Simulation summary

- alpha-cristobalite SiO2 (101) surface, single silanol coverage 4.9 /nm², reaction O-Ni(iPr-amd)* + H2O + H2O → O-Ni(OH)* + HiPr-amd + H2O (co-reactant's ligand exchange; following O-H* + Ni(iPr-amd)2 → O-Ni(iPr-amd)* + HiPr-amd; the grafted Ni is bonded to one O and one OH of the surface; iPr-amd = N,N'-diisopropylacetamidinato), in-plane supercell area 1.63 nm²: r2SCAN+rVV10 (remark: the reference surface isn't in its lowest form; the reference surface relaxed to a lower form) d(H–O) at the TS (bond formed) 1.26 Å, d(H–N) at the TS (bond formed) 1.29 Å, d(Ni–O) at the TS (bond formed) 2.01 Å, TS bond length of the shorter of the two O–H bonds that are cleaved 1.16 Å, TS bond length of the longer of the two O–H bonds that are cleaved 1.21 Å, TS bond length of the shorter of the two Ni–N bonds that are cleaved 2.03 Å